{"compound": "α-cristobalite SiO2(101) surface with 4.9 single silanol groups/nm²", "system": "reaction B-O-H* + InMe3 → B-O-InMe2* + CH4 (next cycle's ligand exchange; following O-H* + BCl3 → O-BCl2* + HCl and then O-BCl2* + H2O → O-BCl(OH)* + HCl and then O-BCl(OH)* + H2O → O-B(OH)2* + HCl; the grafted B is bonded to one O of the surface), 1.63 nm² cell", "method": "HSE06-D3(BJ)//r²SCAN+rVV10", "remark": "not checked against measurements", "pre-reaction adsorption energy (negative = energetically favorable) [eV]": -0.88, "reaction energy at the best site found, after byproduct desorption and relative to the separated reactants [eV]": -1.81}
{"compound": "4H-silicon carbide", "system": "substitutional boron on the silicon site paired with substitutional magnesium on the silicon site (BSi–MgSi), in its lowest form at each charge", "method": "DD-r²SCAN", "remark": "the spin is unsure; not checked against measurements", "lowest diagonal component of the elastic dipole tensor in its principal axes, for charge state -1 and a Fermi level at the valence band edge (positive if it swells the crystal) [eV]": -2.6, "elastic dipole tensor, middle principal component, q = -1, EF at VBM, positive if the defect expands the lattice [eV]": 0.7, "maximum eigenvalue of the elastic dipole tensor Pij for q = -1 and EF = E_VBM (positive = expansive) [eV]": 6.7}
{"compound": "interstitially incorporated Zr in amorphous TiN", "system": "relaxed from the largest voids, mean over sites", "method": "r2SCAN", "remark": "this method missed its lab check; a learned potential made the glass; an estimate, as the glass settled further at some sites; single hops understate the barrier to diffusion", "saddle-point solution energy of the lowest-barrier hop vs. bulk Zr [eV]": 0.74}
{"compound": "amorphous Ta2O5 with 4.7 OH groups per square nanometer", "system": "reaction O-Hf(NMe2)3* + H2O → O-Hf(NMe2)2(OH)* + HNMe2 (co-reactant's ligand exchange; following O-H* + Hf(NMe2)4 → O-Hf(NMe2)3* + HNMe2; the grafted Hf is bonded to one O and one OH of the surface), 1.27 nm² cell", "method": "RPBE//r²SCAN+rVV10", "remark": "not checked against measurements; one patch of a glass that a learned potential made; other bonds change too; the starting surface has a lower form", "energy of the separated products relative to the separated reactants [eV]": -1.34, "E_rxn with the gaseous product still adsorbed, relative to the separated reactants [eV]": -1.16, "desorption energy of the gas-phase product [eV]": -0.17}
{"compound": "m-hafnium oxide", "system": "substitutional lutetium on the hafnium site paired with substitutional zirconium on the hafnium site (LuHf–ZrHf), charge +1, spin 1, about C1 symmetry, nucleus: O with 2 Hf at 2.04 to 2.09 Å and 1 Lu at 2.13 Å, 2.84 Å from the atom with the most spin", "method": "r²SCAN on HSE06 geometries", "nuclear quadrupole coupling constant of ¹⁷O [MHz]": 1.56, "site spin magnetisation (Voronoi-cell integration) [electrons]": 0.080}
{"compound": "H-covered rutile SnO2(110) at 9.3 H/nm², starting from the bare surface", "system": "removal of one surface atom as H2O(g), 1.29 nm² cell", "method": "RPBE//r²SCAN+rVV10", "remark": "not checked against measurements; a rebuilt layer, which a real surface needn't reach; an upper bound; sensitive to the slab's thickness", "energy of removal at the most favourable site found, using surface ligands where any are needed [eV]": 0.33}
{"compound": "non-crystalline In–Ga–Zn oxide with [In]:[Ga]:[Zn] = 2:3:1", "system": "Ga atom (bonded to 4 O; 3.33 Å from the defect) at interstitial H (charge -1; as a hydroxyl; nearest metals Ga at 2.4 Å, Zn at 2.6 Å, In at 2.8 Å, Ga at 3.0 Å and Ga at 3.1 Å)", "method": "HSE06 on r²SCAN geometries", "remark": "such values missed their lab check; a learned potential made the glass; metals trap two of the electrons, and in HSE06 such forms are almost never as stable as charge +1; includes a lasting rearrangement of the glass", "NQCC C_Q for Ga-71 [MHz]": 23.4}
{"compound": "2H-aluminum nitride", "system": "substitutional germanium on the aluminum site paired with substitutional sulfur on the nitrogen site (GeAl–SN), charge -2", "method": "r2SCAN", "remark": "such values missed their lab check", "initial-state shift in N 1s core-electron binding energy (ΔCEBE) from its perfect-crystal value, for a single atom 5.0 Å from the defect center [eV]": -1.20, "initial-state shift in N 1s core-electron binding energy (ΔCEBE) from its perfect-crystal value, for a single atom 5.2 Å from the defect center [eV]": -1.20}
{"compound": "bare (111)-oriented Rh", "system": "band of the symmetric C-H stretch of CH3 bonded to O (one mode per cell) at the reacting site before the step OMe* → O* + CH3* (earlier: OMe is adsorbed alone), 1.0 nm² cell", "method": "r²SCAN+rVV10", "remark": "not checked against measurements", "IR intensity per cell from the dynamic dipole normal to the surface [km/mol]": 22}
{"compound": "parallel bilayer GaS (lower)/PtS2 (upper) under interlayer sliding (initial stacking AbbA BcA, final stacking AbbA CaB)", "system": "sites lettered from the bottom, anions in capitals, strained to a common lattice", "method": "optB86b-vdW", "remark": "not checked against measurements", "peak interlayer shear stress (out of AbbA BcA stacking) [MPa]": 426}
{"compound": "Cl interface diffusion at the Mo(110) ∥ TaN(0001) CSL interface (WC-type TaN, N termination)", "system": "matched at 15:14 surface cells, rotated by 0.4°, TaN strained by 1.4% and -0.7%", "method": "PBEsol", "remark": "the same calculation in r2SCAN missed its lab check; an idealized interface", "ΔE_sub of Cl relative to the most stable Cl state there [eV]": 0.00, "substitutional chlorine–molybdenum vacancy pair energy relative to the most stable chlorine state there [eV]": 1.12, "relative energy of the Cl interstitial or interstitialcy, referenced to the most stable Cl state there [eV]": 1.05}
{"compound": "tungsten disilicide (WSi2)", "space_group": "I4/mmm", "system": "substitutional palladium on the silicon site (PdSi), rich limits set by the pure elements or spontaneous vacancies, ignoring other compounds", "method": "r2SCAN", "remark": "not checked against measurements; may not be converged with the cell's size", "Pd impurity formation energy in the W-rich limit, referenced to bulk Pd [eV]": 1.46, "Pd impurity formation energy in the Si-rich limit, referenced to bulk Pd [eV]": 1.93}
{"compound": "beta-Ga2O3", "space_group": "C2/m", "system": "Be on Ga's site next to C on O's site, charge +1, on the O site with 3 Ga at 1.84 to 1.94 Å and the Ga site with 4 O at 1.84 to 1.87 Å, atom: C with 1 O at 1.28 Å, 1 Be at 1.68 Å and 1 Ga at 2.04 Å, part of the defect", "method": "r2SCAN", "net Bader charge on C in the ground state [e]": 0.04}
{"compound": "amorphous In-Ga-Zn oxide (In:Ga:Zn = 1:3:6)", "system": "Zn atom (neighbours O at 1.95, 1.97, 2.00 and 2.12 Å; nearest metal Zn at 2.82 Å; 4.72 Å from the defect) at an O vacancy holding one H (charge 0; as H on metal; the missing O was bonded to 1 In, 2 Ga and 1 Zn; nearest metals Zn at 1.7 Å, Ga at 1.9 Å, Ga at 2.3 Å, In at 2.7 Å and Ga at 3.2 Å)", "method": "r2SCAN", "remark": "not checked against measurements; a learned potential made the glass; it may ionize in a larger cell; the isotropic part lacks core polarization; this form is never the stable one in HSE06", "isotropic HFCC of ⁶⁷Zn [MHz]": 35.3, "zinc-67 principal hyperfine parameter A of smallest magnitude [MHz]": 30.0, "intermediate-magnitude ⁶⁷Zn A-tensor principal component [MHz]": 32.3, "⁶⁷Zn HFC tensor principal value of greatest magnitude [MHz]": 43.5}
{"compound": "amorphous In-Ga-Zn oxide (In:Ga:Zn = 1:3:2)", "system": "In atom (bonded to 6 O at 2.13 to 2.25 Å), defect-free, quenched sample 6", "method": "r²SCAN with semicore states", "remark": "such values missed their lab check, which had only other elements; a learned potential made the glass", "QCC C_Q for In-115 [MHz]": 162}
{"compound": "Si vacancy defect near the (111) Si/SiO2 interface", "system": "0.7 Å into the Si from interface 2, at a site bonded to 1 O + 3 Si", "method": "HSE06", "remark": "one site in one model", "spin-only total magnetic moment of the supercell, charge state +1 [Bohr magnetons]": 1, "shortest O-Si distance across the vacancy in charge state +1 [Å]": 1.71, "largest Hirshfeld atomic magnetic moment, on Si, in charge state +1 [Bohr magnetons]": 0.37}
{"compound": "bare CaO(100)", "system": "reaction Ca* + CH3OH(g) → Ca(OCH3)* + H* (on O) at a top Ca atom (originally bonded to 5 O), 1.37 nm² cell", "method": "HSE06-D3(BJ)//r²SCAN+rVV10", "remark": "not checked against measurements", "reaction energy of ligand uptake [eV]": -1.18}
{"compound": "bare Si(100)-p(2×2) surface with asymmetric dimers", "system": "one impact of a neutral 12 eV H atom, incident along the normal, on a line that passes 1.79 Å from Si at the top and 0.84 Å from Si 1.4 Å below the top, slab at 0 K, depths below the host's highest atom, negative above it", "method": "r²SCAN molecular dynamics", "remark": "one trajectory, not a mean", "projectile kinetic energy at 0.2 fs [eV]": 12.13, "projectile kinetic energy at 1.5 fs [eV]": 12.35, "projectile kinetic energy at 2.8 fs [eV]": 12.73, "projectile kinetic energy at 4 fs [eV]": 13.18, "projectile kinetic energy at 5.3 fs [eV]": 13.22, "projectile kinetic energy at 6.6 fs [eV]": 11.38}
{"compound": "gas-phase protolysis Ni(Me-amd)2 + HCOOH → Ni(Me-amd)(HCOO) + HMe-amd", "system": "HMe-amd: N,N'-dimethylacetamidine, Me-amd: N,N'-dimethylacetamidinate", "method": "r²SCAN-D4//ωB97X-D3(BJ)", "remark": "the same calculation in ωB97M-V missed its lab check on transition metals' reaction enthalpies; spin-contaminated", "enthalpy of reaction at 298 K [kJ mol⁻¹]": -10.2}
{"compound": "non-crystalline In–Ga–Zn oxide with [In]:[Ga]:[Zn] = 5:1:6", "system": "Zn atom (bonded to 4 O; 3.14 Å from the defect) at an O vacancy holding two H (charge +2; as one H on metal and a hydroxyl; the missing O was bonded to 1 In and 2 Zn; nearest metals Zn at 1.9 Å, Zn at 2.0 Å, In at 2.2 Å, Zn at 2.7 Å and Zn at 3.1 Å)", "method": "LAK on r²SCAN geometries", "remark": "such values missed their lab check; a learned potential made the glass", "C_Q (e²qQ/h) of ⁶⁷Zn [MHz]": 29.8}
{"compound": "gas-phase ligand-exchange reaction HfF4 + SiH(CH3)3 → HfHF3 + SiF(CH3)3", "method": "ωB97X-D3(BJ)", "activation entropy at 298 K and 1 bar relative to the separated reactants on the singlet surface [J/(mol K)]": -160.2, "ZPE contribution to ΔH‡ relative to the separated reactants on the singlet surface [kJ mol⁻¹]": 4.1}
{"compound": "O on N's site with added H near the interface of Al2SiO5 on GaN(0001)", "system": "4.1 Å into the GaN from interface 1, the Ga face, (0001), of GaN against Al2SiO5", "method": "HSE06", "remark": "one site in one model; shallow levels aren't counted; its depth differs with its charge", "q(EF = E_VBM), GaN [e]": 2, "q(EF = E_CBM), GaN [e]": 0.00}
{"compound": "the reaction HCOOH* → HCOO* + H* on Mo(110) precovered with 1.7 (CH3)3CN per nm²", "system": "1.75 nm² cell", "method": "rev-vdW-DF2", "remark": "this method missed its lab check on clean surfaces' barriers; the clean surface's cell may differ in width; further bonds break past the saddle", "change in transition-state energy from the clean surface, with both energies relative to the gas [eV]": -0.20}
{"compound": "(0001)-oriented β-Si3N4 with surface concentrations of 6.0 × 10¹⁴ NH2/cm² and 6.0 × 10¹⁴ NH/cm²", "system": "C atom (in a molecule with no bond to the surface; bonded to O and 2 C; one of 2 alike) of intact adsorbed 2,2,6,6-tetramethyl-3,5-heptanedione (enol), coverage 0.67 per nm²", "method": "r²SCAN on r²SCAN+rVV10 geometries", "remark": "less sure, as electrons probably drifted into a level that the hole pulls down", "Bader charge of C with the core hole (hole charge included) [e]": -0.26, "screening electrons gained by the adsorbate with the core hole (Bader count, which overstates charge transfer)": 0.09}
{"compound": "gaseous BH3(OH2)", "system": "name: aquatrihydridoboron", "method": "binary-encounter-Bethe (BEB) theory on Hartree-Fock orbitals with an ωB97M-V threshold", "remark": "this method missed its lab check", "maximum total ionisation cross section by electron impact [Å²]": 5.56}
{"compound": "interstitially incorporated Sb in amorphous Zr41Si11N48", "system": "relaxed from the largest voids, mean over sites", "method": "r2SCAN", "remark": "this method missed its lab check; a learned potential made the glass; single hops understate the barrier to diffusion", "lowest barrier for a single hop [eV]": 1.36, "saddle-point solution energy of the lowest-barrier hop vs. bulk Sb [eV]": 2.14}
{"compound": "NiGe", "space_group": "Pnma", "system": "MnP-type structure, axes b < a < c, in tension along [100], other stresses relaxed", "method": "r2SCAN", "smallest Christoffel matrix eigenvalue ρv² over all directions at 22.5% tensile strain [GPa]": 6.7}
{"compound": "diamond-cubic Ge", "space_group": "Fd-3m", "system": "Al on Ge's site next to N on Ge's site, net spin 1 μB at charge -1 and 0 μB at charge -2", "method": "r2SCAN", "remark": "one charge is never the lowest (negative U); this method missed its lab check", "(-1/-2) double acceptor level above the valence band [eV]": 0.36, "(-1/-2) double acceptor level below the conduction band [eV]": 0.09}
{"compound": "post-reaction complex of the ligand exchange WH3(O)Cl + AlH3 → WH4(O) + AlH2Cl in the gas phase", "system": "singlet", "method": "ωB97X-D3(BJ)", "entropy minus the summed entropies of the isolated reactants, all at 1 bar and 298 K [J/(mol K)]": -155.0, "d(W–Al) of the additional bond between the reactants [Å]": 2.73, "MBO(W–Al) for the additional bond between reactants 1 and 2": 0.24, "d(W–H) of the additional bond between the reactants [Å]": 1.81, "MBO(W–H) for the additional bond between reactants 1 and 2": 0.62, "d(O–Al) of the additional bond between the reactants [Å]": 1.85}
{"compound": "m-zirconia", "system": "substitutional titanium on the zirconium site paired with the oxygen vacancy (TiZr–VO), charge 0, spin 1, on the O site with 3 Zr at a mean 2.09 Å, about C1 symmetry, nucleus: Zr with 6 O at 2.03 to 2.26 Å, 3.39 Å from the atom with the most spin", "method": "r²SCAN on HSE06 geometries", "remark": "hardly checked against measurements for such a metal; the isotropic part is numerically unsure by about 3 MHz; the isotropic part lacks core polarization; in a test radical the isotropic part was over 25% off the all-electron value", "⁹¹Zr isotropic hyperfine coupling constant [MHz]": -10.2}
{"compound": "amorphous indium zinc oxide with an atomic In:Zn ratio of 1:5", "system": "Zn atom (neighbours O at 1.91, 1.95, 1.98 and 2.02 Å; nearest metal Zn at 2.66 Å; 3.19 Å from the defect) at an O vacancy (charge +2; the missing O was bonded to 2 In and 2 Zn; nearest metals In at 2.2 Å, Zn at 2.2 Å, In at 2.4 Å, Zn at 2.5 Å and Zn at 3.2 Å)", "method": "r2SCAN", "remark": "such values missed their lab check; a learned potential made the glass; the structure isn't a minimum in HSE06", "C_Q (e²qQ/h) of ⁶⁷Zn [MHz]": 22.7, "ηQ": 0.57}
{"compound": "tetragonal SrTiO3", "space_group": "I4/mcm", "system": "Ir on Ti's site, charge +1, spin 1, about C1 symmetry, nucleus: O with 1 Ir at 1.88 Å, 1 Ti at 2.13 Å and 2 Sr at 2.68 to 2.69 Å, 1.88 Å from the atom with the most spin", "method": "r²SCAN on HSE06 geometries", "remark": "some of the distortion may be the host's own", "nuclear quadrupole coupling constant of ¹⁷O [MHz]": -3.81, "site spin magnetisation (Voronoi-cell integration) [electrons]": 0.279}